Q³ α-cristobalite SiO2(101) surface (4.9 SiOH nm⁻²), band of the O-H stretch of weakly hydrogen-bonded OH bonded to Si (the highest in wavenumber of 3 such; one mode per cell) at the reacting site after the step Hf-O-H* + HfCl4 → Hf-O-HfCl3* + HCl (earlier: HfCl4 binds at O-H and loses Cl as HCl, then H2O replaces the grafted group's Cl with OH, releasing HCl (three times)), 1.6 nm² per periodic cell by r²SCAN+rVV10 (remark: such values missed their lab check in r2SCAN+rVV10; the product may have lower forms) -> vibrational frequency in the harmonic approximation 3745 cm-1, harmonic frequency ω of the deuterated analog (D for H) 2728 cm-1